First-principles data

* heterostructure of monolayer ZrSe$_2$ on polar monolayer CuBiP$_2$Se$_6$, √3×√3 matched to 1×1, rotated by 30°, polar layer strained for commensurability, going from polar dipole away from ZrSe$_2$ to polar dipole toward it: HSE06-D3(BJ) on r2SCAN+rVV10 geometries (remark: not checked against measurements) change in electrostatic potential discontinuity (vacuum above the slab minus vacuum below it) 0.559 V